HSE06 run on hexagonal La₃AuAl₃Si₂ (space group P6̄2m) finished: density of states within about 0.2 eV of the Fermi energy = 0.372 states/eV per atom
vdW-DF3-opt1 run on tetragonal ScZr₃Sn₂ (space group P4̄m2), neutral vacant Zr site (8-fold site), relative to the pure elements, supercell of 24 atoms (remark: doubtful: it includes the strain energy of another functional's geometry) finished: E_form = 1.36 eV
vdW-DF2 run on anticotunnite Mg₂Si, As-on-Si substitution, 1-in-16 replacement (remark: doubtful: it includes the strain energy of another functional's geometry) finished: ΔE_sub = -1.28 eV
sX-LDA run on Rb4BeP2 (space group R-3m), (11-20) surface, 14.4 Å film finished: theoretical E_gap = 0.51 eV
vdW-DF3-opt2 run on CaPt2Ga2, (100) film, about 8 Å thick (on the ordered crystal's own axes) finished: work function Φ = 4.08 eV
r²SCAN run on MnCuGa (space group P-6m2), (11-20) surface, 10.2 Å film (remark: doubtful: it includes the strain energy of another functional's geometry) finished: surface energy per unit area = 1.45 J/m2
PET-MAD-S 1.6 (machine-learned potential) run on monoclinic KCNSe (space group P2₁/c), (010) face, 7.5 Å thick film finished: surface energy per unit area = 0.14 J/m2
LDA run on cubic MgTi₂O₄ (space group Fd3̄m), Ni-on-Ti substitution, 25% Ni doping finished: density of states within about 0.4 eV of the Fermi energy = 0.534 states/eV per atom, spin polarization P close to the Fermi level = -25.11 %, total spin moment per cell = 1.571 Bohr magnetons, maximum local spin moment = 1.314 Bohr magnetons
r²SCAN run on monoclinic In₄NPAs₂ (space group Pm), O-on-P substitution, 1-in-4 replacement finished: lattice parameter along the a axis = 6.622 Å, b lattice parameter = 4.051 Å, c = 7.003 Å, ⟨dNN⟩ (dopant site, 4-fold coordination) = 2.289 Å, change in cell volume per atom = -2.455 %
HSE06 run on tetragonal Ta₃Mo₂ (space group I4/mmm), (110) face, 6.8 Å thick film (remark: doubtful: it includes the strain energy of another functional's geometry) finished: surface energy per unit area = 2.92 J/m2
PET-OMat-S (machine-learned potential) run on rhombohedral Be₂Zn₅S₄Se₃ (space group R3m), neutral vacant Zn site (site 4 of 5), relative to the pure elements, supercell of 56 atoms finished: E_form = 2.53 eV
LDA run on rhombohedral MgSc₂Hf (space group R3̄m), (112̄0) face, 11.1 Å thick film finished: work function Φ = 3.40 eV
PBEsol run on cubic Rb₂AgCoCl₆ (space group Fm3̄m), neutral vacant Ag site, relative to the pure elements, supercell of 40 atoms (remark: doubtful) finished: E_form = 0.47 eV
HSE06 run on cubic HfNbMn₂ (space group Fm3̄m), (110) face, 8.7 Å thick film (remark: doubtful) finished: work function Φ = 4.25 eV
HSE06 run on tetragonal MgCd₇Te₈ (space group I4̄2m), In-on-Cd substitution (site 3 of 3), 1-in-14 replacement (remark: doubtful: it includes the strain energy of another functional's geometry) finished: ΔE_sub = 1.19 eV
MS-B86bl run on Ta2Mn (space group I4/mmm), (001) surface, 4.8 Å film finished: work function Φ = 3.77 eV
PBEsol+D3(BJ) run on hexagonal CaMg₃ (space group P6₃/mmc), (101̄1) face, 15.7 Å thick film finished: density of states within about 0.2 eV of the Fermi energy = 0.666 states/eV per atom
HISS+SOC run on hexagonal KLuO₂ (space group P6₃/mmc), (112̄0) face, 5.0 Å thick film finished: valence band maximum below the vacuum level = 4.22 eV
LAK run on Hf3ZrSe8 (space group P1) finished: electron effective mass m* = 0.79 m0
HSE06 run on orthorhombic Sr₃LiPd₃ (space group Cmcm) finished: density of states within about 0.4 eV of the Fermi energy = 0.351 states/eV per atom
rSCAN run on CsRb3K2As2 (space group P3m1), Sn substituting for As (next to 1 Cs, 3 K and 7 Rb), 1 in 8 (remark: doubtful: it includes the strain energy of another functional's geometry) finished: ΔE_sub = 1.63 eV
GAM run on orthorhombic Ta₄Ni₃ (space group Cmmm), neutral antisite Ni on the Ta sublattice (14-fold site), periodic cell with 28 atoms finished: density of states within about 0.4 eV of the Fermi energy = 0.939 states/eV per atom
r²SCAN run on trigonal NbWS₃Se (space group P3m1) finished: density of states within about 0.4 eV of the Fermi energy = 0.369 states/eV per atom
HSE06 run on hexagonal Y₃PtAl₃Si₂ (space group P6̄2m), (101̄0) face, 5.9 Å thick film finished: density of states within about 0.2 eV of the Fermi energy = 0.258 states/eV per atom